Computed values

| crystal | symmetry | measured | theory | result |
|---|---|---|---|---|
| SnHf$_2$Pb$_3$O$_9$ | Pm | - | r²SCAN | ρ 9.768 g/cm^3; mean nearest-neighbour (NN) spacing 2.103 Å; cell length a 5.891 Å; unit cell dimension b 4.112 Å; length of lattice vector c 9.196 Å; β (conventional cell) 108.7 degrees |
| Re$_2$CsP$_2$ | I4/mmm | - | PBEsol | ρ 8.631 g/cm^3; mean nearest-neighbour (NN) spacing 2.644 Å; cell length a 3.795 Å; length of lattice vector c 15.16 Å; average Re-site bond length (4 nearest neighbors) 2.425 Å |
| orthorhombic Mg4SSeTe2 | Amm2 | - | PBEsol | ρ 3.374 g/cm^3; mean nearest-neighbour (NN) spacing 2.580 Å; cell length a 8.652 Å; unit cell dimension b 8.663 Å; length of lattice vector c 12.17 Å |
| SnCdO$_2$ | Imma | - | PBE+D3(BJ) | ρ 6.408 g/cm^3; mean nearest-neighbour (NN) spacing 2.216 Å; cell length a 5.556 Å; unit cell dimension b 5.851 Å; length of lattice vector c 8.389 Å; average Cd-site bond length (4 nearest neighbors) 2.264 Å |
| CuLiO$_4$ | Amm2 | - | PBEsol | ρ 4.052 g/cm^3; mean nearest-neighbour (NN) spacing 1.846 Å; cell length a 3.430 Å; unit cell dimension b 3.023 Å; length of lattice vector c 10.63 Å; average Li-site bond length (6 nearest neighbors) 2.052 Å |
| elemental silicon | P6$_3$/mmc | Si (phase not stated): density = 2.33 g/cm³ (p+ diffused layer) | PBE | ρ 3.213 g/cm^3; mean nearest-neighbour (NN) spacing 2.699 Å; cell length a 2.699 Å; length of lattice vector c 9.201 Å; average Si-site bond length (12 nearest neighbors) 2.739 Å |
| ZnGeO$_2$ | Cm | - | rev-vdW-DF2 | ρ 5.290 g/cm^3; mean nearest-neighbour (NN) spacing 1.924 Å; cell length a 4.983 Å; unit cell dimension b 4.652 Å; length of lattice vector c 9.250 Å; β (conventional cell) 95.44 degrees |
| AgSb | P63/mmc | - | PBEsol | ρ 8.315 g/cm^3; mean nearest-neighbour (NN) spacing 2.820 Å; cell length a 4.380 Å; length of lattice vector c 5.519 Å; average Ag-site bond length (8 nearest neighbors) 2.851 Å |
| HfZrS$_4$ | Pmmn | - | LDA | ρ 5.657 g/cm^3; mean nearest-neighbour (NN) spacing 2.511 Å; cell length a 4.321 Å; unit cell dimension b 4.322 Å; length of lattice vector c 12.51 Å; average S-site bond length (10 nearest neighbors) 2.940 Å |
| K2HgF2Cl2 | I4/mmm | - | PBEsol | ρ 3.474 g/cm^3; mean nearest-neighbour (NN) spacing 2.391 Å; cell length a 5.349 Å; length of lattice vector c 12.96 Å; average Hg-site bond length (2 nearest neighbors) 2.183 Å |
| AsTaF$_8$ | Cmmm | - | PBE+D3(BJ) | ρ 4.454 g/cm^3; mean nearest-neighbour (NN) spacing 1.905 Å; cell length a 5.975 Å; unit cell dimension b 7.462 Å; length of lattice vector c 6.821 Å; average As-site bond length (2 nearest neighbors) 1.850 Å |
| wurtzite cadmium monoxide | - | CdO (rock-salt, Fm-3m): density = 8.2 g/cm³ | r²SCAN | ρ 6.474 g/cm^3; mean nearest-neighbour (NN) spacing 2.200 Å; cell length a 3.665 Å; length of lattice vector c 5.663 Å; average Cd-site bond length (4 nearest neighbors) 2.207 Å |